Formula; Space group; System; Method; Remark; Result
CH3C* dissociation to CH2C* and H* on C54-phase TiSi2(131) with mixed Si/Ti termination (indexed with a < b < c); -; -; harmonic transition-state theory on r²SCAN+rVV10//rev-vdW-DF2; the same calculation in rev-vdW-DF2 missed its lab check on barriers; "log10 of the forward rate constant in s⁻¹ (200 °C) 8.0; log10 of the forward rate constant in s⁻¹ (300 °C) 8.9; log10 of the forward rate constant in s⁻¹ (400 °C) 9.5; log10 of the backward rate constant in s⁻¹ (300 °C, per site at unit coverages) 10.0"
W2N; R-3m; -; r²SCAN+rVV10//rev-vdW-DF2; not checked against measurements; harmonic enthalpy of formation at 298 K (from solid W and N2 gas at 1 bar) -0.261 eV/atom
Al2O3 layer on the (0001) surface of Al0.25Ga0.75N; -; "Al atom (bonded to 3 N at 1.86 Å; 2.0 Å from the defect's centre; 6.0 Å into the Al0.25Ga0.75N from the interface at the Ga face (0001) of Al0.25Ga0.75N) at an N vacancy (charge +1; 6.1 Å into the Al0.25Ga0.75N from the interface at the N face (000-1) of Al0.25Ga0.75N) in a stack"; PBEsol ΔSCF on HSE06 geometries; "atoms' shifts narrowly missed their lab check; one small model of the interface; the glass has partly ordered; the frozen core made Al's shifts 12% off in test molecules"; "core-level Al 2p binding-energy shift (relative to the mean line inside the Al0.25Ga0.75N without the defect) 0.74 eV; initial-state part of the Al 2p shift (relative to the mean line inside the Al0.25Ga0.75N without the defect) 1.08 eV; final-state (screening) part of the Al 2p shift (relative to the mean line inside the Al0.25Ga0.75N without the defect) -0.34 eV"
model 4 of SiO2 on polar 4H-SiC surfaces; -; "Si atom (bonded to 4 C at 1.80 to 1.92 Å; 1.8 Å from the defect's centre; 1.3 Å into the 4H-SiC from the interface at the C face (000-1) of 4H-SiC) at a C dangling bond (backed by three Si) (charge -1; 0.8 Å into the 4H-SiC from the interface at the C face (000-1) of 4H-SiC) in a stack"; HSE06 ΔSCF; "atoms' shifts narrowly missed their lab check; one small model of the interface; the frozen core made Si's shifts 12% too large in test molecules"; core-level Si 2p binding-energy shift (relative to the mean line inside the 4H-SiC without the defect) -0.76 eV
amorphous WO3 with 4.1 × 10¹⁴ OH/cm² (model of W native oxide); -; reaction O-H* + HfCpCl3 → O-Hf(C5H5)Cl2* + HCl (HfCpCl3 = trichloro(cyclopentadienyl)hafnium), cell footprint 1.46 nm²; r²SCAN+rVV10; one patch of a glass that a learned potential made; length of the new Hf-O bond in the product 2.01 Å
near-interface Si dangling bond with two O and one Si back-bonds at SiO2 on Si(001) (model 2); -; 0.9 Å into the amorphous SiO2 from interface 1, total charge 0, reaction: Si• + H2O → Si-OH + H; LC-ωPBE + transition-state theory with a kT/h prefactor; "one path at one site in one model; the bonds that change differ from those named; not checked against measurements"; "log10 of the zero-point-corrected reverse rate per second (at 125 °C) 0.2; log10 of the zero-point-corrected reverse rate per second (at 400 °C) 5.6"
pristine AlN (10-10) facet; -; C atom (bonded to 3 H and C) of intact adsorbed EtOH, adsorbed at a surface density of 1.08 × 10¹⁴ per cm²; r²SCAN ΔSCF on r²SCAN+rVV10 geometries; "its lab check passed, but had no case like this; at best metastable, as a reacted form is lower"; core-level C 1s binding energy (from the vacuum level of the adsorbate-free surface, calibrated to one measured line) 290.67 eV
amorphous In-Ga mixed oxide with a molar In-to-Ga ratio of 1:1; -; "O vacancy (charge +1; the missing O was bonded to 2 In and 1 Ga; nearest metals In at 1.9 Å, In at 2.0 Å, Ga at 2.3 Å, Ga at 3.6 Å and Ga at 3.6 Å)"; LAK on r²SCAN geometries; "not checked against measurements; a learned potential made the glass; this form is never the stable one in HSE06"; "standard deviation of the whole ESR pattern from In, Ga and H hyperfine splittings 365.1 mT; standard deviation of the whole ESR pattern from In, Ga and H hyperfine splittings (without the nucleus that adds most) 92.5 mT; participation ratio of the spin (as a share of a cell of about 180 atoms) 0.046"
W(110) with adsorbed SiHF3; -; -; rev-vdW-DF2; "this method missed its lab check on binding energies; some starts fell apart, so it may be short-lived"; "harmonic free energy of adsorption at 10 Pa (200 °C) 0.88 eV; harmonic free energy of adsorption at 10 Pa (300 °C) 1.10 eV; harmonic free energy of adsorption at 10 Pa (400 °C) 1.31 eV"
gaseous IrFCl⁻; -; triplet, anion of: chlorofluoroiridium; ωB97X-D3(BJ); -; "Hirshfeld charge on the Ir atom -0.26 e; Hirshfeld charge on the F atom -0.36 e; Hirshfeld charge on the Cl atom -0.38 e; Hirshfeld spin population on the Ir atom 1.74; Hirshfeld spin population on the F atom 0.12; Hirshfeld spin population on the Cl atom 0.14"
free-standing (111) slab of polar orthorhombic (Pca21) HfO2 with 4 cation layers; -; bulk polarization along c, pristine surfaces; r²SCAN+rVV10; not checked against measurements; "mean bond length of O bound to 2 cations (at the polarization's negative face) 1.98 Å; mean Bader charge of O bound to 2 cations (at the polarization's negative face) -1.25 e; mean bond length of O bound to 3 cations (at the polarization's negative face) 2.13 Å; mean Bader charge of O bound to 3 cations (at the polarization's negative face) -1.33 e; mean bond length of O bound to 4 cations (at the polarization's negative face) 2.19 Å; mean Bader charge of O bound to 4 cations (at the polarization's negative face) -1.33 e"
dissociation of SiHI* into SiH* and I* on the Si-terminated TiSi(210) surface (lattice parameters b < c < a); -; -; harmonic transition-state theory on optB88-vdW//rev-vdW-DF2; "the same calculation in rev-vdW-DF2 missed its lab check on barriers; the saddle has no imaginary mode on a rigid slab"; "log10 of the forward rate constant in s⁻¹ (200 °C) 10.5; log10 of the forward rate constant in s⁻¹ (300 °C) 10.9; log10 of the forward rate constant in s⁻¹ (400 °C) 11.2; log10 of the backward rate constant in s⁻¹ (300 °C, per site at unit coverages) 11.4"